{"compound": "quartz (O2Si)", "space_group": "P3221, No. 154", "system": "vacancy–Sn defect pair (V_O–Sn_Si), net spin moment: 1 μB for charge +1, 0 μB for charge 0", "method": "HSE06", "remark": "one charge is never the lowest (negative U)", "ΔQ (+1/0) [amu^½ Å]": 9.94, "maximum ionic displacement between the +1 and 0 charge states [angstrom]": 1.41}
{"compound": "m-HfO2", "system": "Cu interstitial, net spin moment: 0 μB for charge +3, 1 μB for charge +2", "method": "DD-r2SCAN", "ΔQ (+3/+2) [amu^½ Å]": 1.95, "maximum ionic displacement between the +3 and +2 charge states [angstrom]": 0.10}
{"compound": "beta-N4Si3", "space_group": "P63/m, No. 176", "system": "substitutional Pt on the Si site, net spin moment: 1 μB for charge -3, 0 μB for charge -4", "method": "DD-r2SCAN", "remark": "an unsure charge correction", "ΔQ (-3/-4) [amu^½ Å]": 4.65, "maximum ionic displacement between the -3 and -4 charge states [angstrom]": 0.30}
{"compound": "sapphire (Al2O3)", "system": "substitutional Ca on the Al site, net spin moment: 2 μB for charge +1, 1 μB for charge 0", "method": "DD-r2SCAN", "ΔQ (+1/0) [amu^½ Å]": 1.97, "maximum ionic displacement between the +1 and 0 charge states [angstrom]": 0.17}
{"compound": "diamond cubic Si", "space_group": "Fd-3m", "system": "W on Si's site, net spin 2 μB at charge 0 and 1 μB at charge -1", "method": "DD-r2SCAN", "ΔQ (0/-1) [amu^½ Å]": 0.59, "maximum ionic displacement between the 0 and -1 charge states [angstrom]": 0.04}
{"compound": "4H-CSi", "system": "vacancy–vacancy defect pair (V_Si–V_C), hk configuration, C(h) and Si(k) sites, total magnetic moment 0 μ_B for q = -2 and 1 μ_B for q = -3", "method": "DD-r2SCAN", "ΔQ (-2/-3) [amu^½ Å]": 1.61, "maximum ionic displacement between the -2 and -3 charge states [angstrom]": 0.18}
{"compound": "wurtzite GaN", "space_group": "P63mc, No. 186", "system": "substitutional Co on the Ga site, net spin moment: 5 μB for charge +1, 4 μB for charge 0", "method": "DD-r2SCAN", "ΔQ (+1/0) [amu^½ Å]": 0.91, "maximum ionic displacement between the +1 and 0 charge states [angstrom]": 0.05}